We ran r²SCAN on the (10-10) face of InTi3N2 (P63/mmc) and found that its surface energy is 1.6 J m⁻². When wurtzite-derived Zn2PN3 is calculated with HSE06 with spin-orbit coupling where it matters, at 300 K, the n-type DOS effective mass md* at the HSE06 level is 0.34 m₀.